Calculated properties

cubic Sc4CN3 in Pm-3m / PBEsol / formation energy -1.6 eV/atom
Cd2Sn3O8 in C2/m, neutral Cd vacancy, 26-atom cell, from the pure elements / LDA (remark: doubtful: it includes the strain energy of another functional's geometry) / formation energy 6.4 eV